Compound, Symmetry, Case, Theory, Remark, Result
CrPCl, -, "sheet, two layers, turned 180°, P over Cr", LDA, -, magnetization M 0.67 μB/atom
HfSnGeSiO8, "P2, #3", "m/n superlattice, m = 2, n = 2", PBEsol, -, ρ 7.281 g/cm3; average nearest-neighbor distance ⟨dNN⟩ 1.786 Å; lattice parameter a 4.766 Å; b 10.55 Å; lattice constant c 4.771 Å; conventional-cell β 90.03 degrees
MgCdZn2Te4, P3m1, 1 + 1 superlattice, PBEsol, -, ρ 5.272 g/cm3; average nearest-neighbor distance ⟨dNN⟩ 2.671 Å; lattice parameter a 4.403 Å; lattice constant c 14.60 Å; mean bond length at the Cd site for 4-fold coordination 2.769 Å; mean bond length at the Mg site for 4-fold coordination 2.757 Å
Zr3CN, "R-3, #148", -, PBE, -, average volume per atom 15.1 Å^3/atom
In2GaSe4, -, "two-dimensional crystal, 2L, parallel, top-layer Se over bottom-layer In", LDA, doubtful, electron work function 4.49 eV
Ba3SrBi2, "Immm, #71", -, PBEsol, -, electronic density of states near the Fermi level (within about 0.4 eV) 0.527 states/eV per atom
In2Te3, -, "sheet, two layers, turned 180°, Te over Te", LDA (VWN), -, electronic density of states near the Fermi level (within about 0.2 eV) 0.467 states/eV per atom
Nb2SSeTe2, "P3m1, #156", -, r2SCAN, doubtful, electronic density of states near the Fermi level (within about 0.4 eV) 0.725 states/eV per atom
HgAlGaS4, "I-4, #82", "m/n superlattice, m = 1, n = 1", PBEsol, -, enthalpy of formation -0.71 eV atom⁻¹
WO2, -, two-dimensional crystal, PBE, -, calculated energy gap 1.41 eV
VPO3, -, "sheet, two layers, parallel, O over a deeper O", PBE+D3(BJ), "doubtful: the cells may be in different spin or electronic states, so their differences needn't come from the stated change", interlayer binding energy of the bilayer -0.844 J/m^2
LaYO3, "P-3m1, #164", "m/n superlattice, m = 2, n = 2", optB88-vdW, -, average volume per atom 15.1 Å^3/atom
CdHgZn2Te4, "P3m1, #156", "m/n superlattice, m = 1, n = 1", PBE, doubtful: it includes the strain energy of another functional's geometry, enthalpy of formation -0.36 eV atom⁻¹
wolframite-type ScTaO4, -, -, LDA, -, mean bond length at the Ta site for 6-fold coordination 1.984 Å
ZrSSe, -, sheet, PBE, -, CBM depth below vacuum 5.22 eV
WSSe, -, two-dimensional crystal, r2SCAN+D3(BJ)+SOC, -, calculated energy gap 1.60 eV
MnNiAs, Pmm2, -, PET-OMat-S (machine-learned potential), -, enthalpy of formation -0.20 eV atom⁻¹
CuAu-ordered Ga2PAs, P-4m2, -, PBEsol+D3(BJ), -, stiffness matrix element C33 121.1 GPa; stiffness matrix element C44 59.43 GPa; isotropic Poisson ratio (VRH) 0.248; empirically estimated Vickers hardness 7.118 GPa; longitudinal sound speed in the polycrystalline material 5.415 km/s; polycrystalline transverse sound velocity 3.136 km/s
HfZrNb2N4, "Pmm2, #25", "m/n superlattice, m = 1, n = 1", PET-OMat-S (machine-learned potential), -, enthalpy of formation -1.41 eV atom⁻¹
GaAlP2, R3m, -, SevenNet-l3i5 (machine-learned potential), -, average volume per atom 20.8 Å^3/atom
PtRuNi2Ge4, "Pm, #6", -, PBE, -, ρ 9.711 g/cm3; average nearest-neighbor distance ⟨dNN⟩ 2.428 Å; lattice parameter a 5.439 Å; b 3.545 Å; lattice constant c 6.245 Å; conventional-cell β 90.12 degrees
CsCl-type CsBr, -, -, PBEsol, -, me* 0.30 m₀
CdSiSeTe2, -, "two-dimensional crystal, two monolayers stacked with a 180° twist, tellurium above silicon", LDA, doubtful, electronic density of states near the Fermi level (within about 0.2 eV) 0.386 states/eV per atom
Li2CuHgSb2, "P3m1, #156", "m/n superlattice, m = 1, n = 1", PBEsol+D3(BJ), doubtful: it includes the strain energy of another functional's geometry, enthalpy of formation -0.30 eV atom⁻¹